First-principles data

DFT (r2SCAN) run on orthorhombic Hf2BC3 (Imm2) (remark: doubtful: the cell and its end members may not have kept one structure) finished: mixing energy relative to HfB2 and HfC2 in the P6/mmm structure = 66.02 meV atom⁻¹